Computed values

Formula  Symmetry  Case  Functional  Remark  Arrhenius activation energy at 300 °C of the net-transport (not tracer) diffusivity of Y [eV]  Log10 of the net-transport (not tracer) diffusivity of Y in cm²/s at 100 °C  Log10 of the net-transport (not tracer) diffusivity of Y in cm²/s at 300 °C  Log10 of the net-transport (not tracer) diffusivity of Y in cm²/s at 400 °C  Prefactor of the net-transport (not tracer) diffusivity of Y [cm²/s]  Activation volume of the net-transport (not tracer) diffusivity of Y [atomic volumes]
Al₂Y  No. 227  exactly stoichiometric  r2SCAN + transition-state theory with r2SCAN vibrations  this method missed its lab check on diffusion in compounds; a lower path may exist  2.34  -34.1  -23.1  -20.1  0.003  1.48